With r2SCAN, we obtain for monoclinic LiVO3 [C2/c, no. 15] a per-atom electron population of the occupied V(3d) states of 2.9, a mean energy of the filled vanadium 3d states measured from the valence band edge of -2.99 eV, a per-atom electron population of the occupied O(2p) states of 4.8 and a mean energy of the filled oxygen 2p states measured from the valence band edge of -1.99 eV.

With r2SCAN, we obtain for K2Na2P4O12·2H2O [P-1] a per-atom electron population of the occupied O(2p) states of 5.0 and a mean energy of the filled oxygen 2p states measured from the valence band edge of -2.38 eV.

With r2SCAN+U+rVV10, we obtain for orthorhombic Tl2CuBrCl3 [Cmmm, no. 65] a per-atom electron population of the occupied Tl(6s) states of 1.9, a mean energy of the filled thallium 6s states measured from the valence band edge of -3.82 eV, a per-atom electron population of the occupied Tl(6p) states of 0.8, a per-atom electron population of the occupied Cu(3d) states of 9.4, a mean energy of the filled copper 3d states measured from the valence band edge of -3.89 eV and a per-atom electron population of the occupied Br(4p) states of 5.4.

Calculations on triclinic C11H7ClFN3O [P-1, no. 2] with r2SCAN+rVV10 yield a per-atom electron population of the occupied C(2p) states of 2.6, a mean energy of the filled carbon 2p states measured from the valence band edge of -5.12 eV, a per-atom electron population of the occupied H(1s) states of 0.7, a mean energy of the filled hydrogen 1s states measured from the valence band edge of -6.24 eV, a per-atom electron population of the occupied O(2p) states of 4.6 and a mean energy of the filled oxygen 2p states measured from the valence band edge of -3.06 eV.

Calculations on orthorhombic K8As2Se [Immm, no. 71] with r2SCAN+rVV10 yield a per-atom electron population of the occupied K(3p) states of 6.0, a mean energy of the filled potassium 3p states measured from the valence band edge of -14.92 eV, a per-atom electron population of the occupied As(4s) states of 1.8, a mean energy of the filled arsenic 4s states measured from the valence band edge of -8.44 eV, a per-atom electron population of the occupied As(4p) states of 4.8 and a mean energy of the filled arsenic 4p states measured from the valence band edge of -0.36 eV.

With r2SCAN, we obtain for cubic MgZrCuZn [F-43m, no. 216] a per-atom electron population of the occupied Zr(4d) states of 3.8, an EF-referenced center of mass of the occupied Zr 4d partial DOS of -2.20 eV, a per-atom electron population of the occupied Cu(3d) states of 9.7, an EF-referenced center of mass of the occupied Cu 3d partial DOS of -3.44 eV, a per-atom electron population of the occupied Zn(3d) states of 9.9 and an EF-referenced center of mass of the occupied Zn 3d partial DOS of -7.67 eV.

With r2SCAN, we obtain for hexagonal V4SnGeN2 [P-6m2, no. 187] a per-atom electron population of the occupied V(3d) states of 3.8, an EF-referenced center of mass of the occupied V 3d partial DOS of -2.49 eV, a per-atom electron population of the occupied Sn(5s) states of 1.4, an EF-referenced center of mass of the occupied Sn 5s partial DOS of -8.08 eV, a per-atom electron population of the occupied Sn(5p) states of 2.8 and an EF-referenced center of mass of the occupied Sn 5p partial DOS of -4.12 eV.

With r2SCAN+rVV10, we obtain for triclinic RbKMnS3 [P-1, no. 2] a per-atom electron population of the occupied Rb(4p) states of 6.0, a mean energy of the filled rubidium 4p states measured from the valence band edge of -10.57 eV, a per-atom electron population of the occupied K(3p) states of 6.0, a mean energy of the filled potassium 3p states measured from the valence band edge of -13.34 eV, a per-atom electron population of the occupied Mn(3d) states of 5.5 and a mean energy of the filled manganese 3d states measured from the valence band edge of -2.93 eV.

Calculations on Ba6PdAgAu2 [R3] with r2SCAN yield a per-atom electron population of the occupied Au(5d) states of 9.9 and an EF-referenced center of mass of the occupied Au 5d partial DOS of -4.78 eV.

With r2SCAN, we obtain for triclinic Pd13Si2 [P-1, no. 2] a per-atom electron population of the occupied Pd(4d) states of 9.3, an EF-referenced center of mass of the occupied Pd 4d partial DOS of -2.65 eV, a per-atom electron population of the occupied Si(3p) states of 2.5 and an EF-referenced center of mass of the occupied Si 3p partial DOS of -4.72 eV.

Calculations on rhombohedral BiScS2 [R-3m, no. 166] with r2SCAN yield a per-atom electron population of the occupied Bi(6s) states of 2.0, an EF-referenced center of mass of the occupied Bi 6s partial DOS of -10.91 eV, a per-atom electron population of the occupied Bi(6p) states of 2.7, an EF-referenced center of mass of the occupied Bi 6p partial DOS of -2.89 eV, a per-atom electron population of the occupied Sc(3d) states of 1.6 and a per-atom electron population of the occupied S(3p) states of 4.8.

Calculations on rhombohedral ScZrSb2 [R-3m, no. 166] with r2SCAN+rVV10 yield a per-atom electron population of the occupied Sc(3d) states of 1.9, an EF-referenced center of mass of the occupied Sc 3d partial DOS of -2.64 eV, a per-atom electron population of the occupied Zr(4d) states of 3.1, an EF-referenced center of mass of the occupied Zr 4d partial DOS of -2.79 eV, a per-atom electron population of the occupied Sb(5s) states of 1.6 and an EF-referenced center of mass of the occupied Sb 5s partial DOS of -10.03 eV.

With r2SCAN, we obtain for monoclinic TaMo5 [C2/m, no. 12] a per-atom electron population of the occupied Ta(5d) states of 3.9, an EF-referenced center of mass of the occupied Ta 5d partial DOS of -2.60 eV, a per-atom electron population of the occupied Mo(4d) states of 5.2 and an EF-referenced center of mass of the occupied Mo 4d partial DOS of -2.75 eV.

With r2SCAN, we obtain for orthorhombic LaAl2 [Imma, no. 74] a per-atom electron population of the occupied La(5d) states of 2.3, an EF-referenced center of mass of the occupied La 5d partial DOS of -1.96 eV, a per-atom electron population of the occupied La(4f) states of 0.1, an EF-referenced center of mass of the occupied La 4f partial DOS of -1.53 eV, a per-atom electron population of the occupied Al(3p) states of 2.1 and an EF-referenced center of mass of the occupied Al 3p partial DOS of -2.49 eV.

Calculations on monoclinic C4H7I2NS2 [Cc, no. 9] with r2SCAN+rVV10 yield a per-atom electron population of the occupied C(2p) states of 2.8, a mean energy of the filled carbon 2p states measured from the valence band edge of -5.53 eV, a per-atom electron population of the occupied H(1s) states of 0.7, a mean energy of the filled hydrogen 1s states measured from the valence band edge of -5.55 eV, a per-atom electron population of the occupied N(2p) states of 3.0 and a mean energy of the filled nitrogen 2p states measured from the valence band edge of -5.50 eV.

Calculations on rhombohedral Rb6PbF12 [R-3, no. 148] with r2SCAN yield a per-atom electron population of the occupied Rb(4p) states of 6.0, an EF-referenced center of mass of the occupied Rb 4p partial DOS of -7.96 eV, a per-atom electron population of the occupied Pb(6s) states of 0.8, an EF-referenced center of mass of the occupied Pb 6s partial DOS of -7.51 eV, a per-atom electron population of the occupied Pb(6p) states of 0.7 and an EF-referenced center of mass of the occupied Pb 6p partial DOS of -4.36 eV.